near-interface V_Si at the polar faces of 4H-SiC under nitrided SiO$_2$, 6.4 Å into the 4H-SiC from interface 2, the C face, (000-1), of 4H-SiC against nitrided SiO2, at a site bonded to 4 C by HISS (remark: one site in one model; the same calculation in HSE06 missed its lab check) => thermodynamic transition level ε(-1/-2) relative to the 4H-SiC valence band maximum 2.77 eV, thermodynamic transition level ε(-2/-3) relative to the 4H-SiC valence band maximum 3.12 eV, thermodynamic transition level ε(-3/-4) relative to the 4H-SiC valence band maximum 3.62 eV